Simulation summary

crystal  space group  case  functional  result
TiWCo4  F-43m  -  DFT (PBEsol)  N(E) within ~0.2 eV of EF 1.588 states/eV per atom; DOS spin polarization near EF -16.31 %; highest spin magnetic moment among all atomic sites 0.428 Bohr magnetons
GaIn4P4As  R3m  -  SevenNet-0 (machine-learned potential)  Voigt–Reuss–Hill shear modulus 23.93 GPa; polycrystalline Young's modulus (Hill) 62.43 GPa; stiffness matrix element C11 90.29 GPa; stiffness matrix element C12 37.68 GPa; stiffness matrix element C13 33.48 GPa; stiffness matrix element C33 89.80 GPa
Sn5Si7  Cm  (001)-plane biaxial strain: +2%  r2SCAN meta-GGA  volume 26.6 Å³ per atom
germanium-I  -  at 1.5 gigapascals  GFN1-xTB (tight binding)  calculated band gap 0.00 eV